First-principles data

- monoclinic ordered Nb2Se1.5S1.5 (Pm, no. 6), superlattice period 1 + 1: PBEsol (remark: doubtful: the cell's symmetry or starting geometry may have kept it from a lower structure) near-Fermi-level density of states (DOS, window half-width ≈ 0.4 eV) 0.459 states/eV per atom
- Y4PdPtAl2 (Pmm2), 1 + 1 superlattice: WC near-Fermi-level density of states (DOS, window half-width ≈ 0.4 eV) 0.952 states/eV per atom
- monoclinic Y4N (C2/c, no. 15): vdW-DF-cx near-Fermi-level density of states (DOS, window half-width ≈ 0.4 eV) 1.264 states/eV per atom
- hexagonal Ti6AlSn (P-6m2, no. 187), superlattice period 1 + 1: WC near-Fermi-level density of states (DOS, window half-width ≈ 0.4 eV) 1.139 states/eV per atom
- orthorhombic PdAg4 (Immm, no. 71): M11-L near-Fermi-level density of states (DOS, window half-width ≈ 0.4 eV) 0.262 states/eV per atom
- orthorhombic NbW3 (Immm, no. 71): MS0 near-Fermi-level density of states (DOS, window half-width ≈ 0.4 eV) 0.404 states/eV per atom
- orthorhombic Cu2Al (Pnma, no. 62): MS-B86bl near-Fermi-level density of states (DOS, window half-width ≈ 0.4 eV) 0.241 states/eV per atom
- orthorhombic Ba2Au2GaSn (Pmc21, no. 26), superlattice period 1 + 1: vdW-DF-cx near-Fermi-level density of states (DOS, window half-width ≈ 0.4 eV) 0.602 states/eV per atom
- Cr3N (P6322): PBEsol near-Fermi-level density of states (DOS, window half-width ≈ 0.4 eV) 1.000 states/eV per atom
- Ni2In-type Zr2Al: WC near-Fermi-level density of states (DOS, window half-width ≈ 0.4 eV) 0.975 states/eV per atom
- monoclinic CoIr2PdGe4 (Pm, no. 6): v2-sregTM near-Fermi-level density of states (DOS, window half-width ≈ 0.4 eV) 0.382 states/eV per atom
- orthorhombic Mo2SiP (Pmc21, no. 26), superlattice period 1 + 1: r2SCAN (remark: doubtful: the average over energy may be far from the value at the Fermi level itself, and can even change the other way) near-Fermi-level density of states (DOS, window half-width ≈ 0.4 eV) 0.489 states/eV per atom
- monoclinic Pt2Cu3Au3 (P2/c, no. 13), superlattice period 2 + 2: PBEsol near-Fermi-level density of states (DOS, window half-width ≈ 0.4 eV) 0.393 states/eV per atom
- tetragonal EuCuSeF (P4/nmm, no. 129): MS-PBEl near-Fermi-level density of states (DOS, window half-width ≈ 0.4 eV) 1.705 states/eV per atom, spin polarisation near the Fermi level 99.95 %, largest atomic spin magnetic moment 6.639 μ_B
- In8TeSeS2 (Pmm2), 1 + 1 superlattice: HSE06 (remark: doubtful) near-Fermi-level density of states (DOS, window half-width ≈ 0.4 eV) 0.210 states/eV per atom
- trigonal HfZrSe2Te2 (P3m1, no. 156), superlattice period 1 + 1: BEEF-vdW near-Fermi-level density of states (DOS, window half-width ≈ 0.4 eV) 0.242 states/eV per atom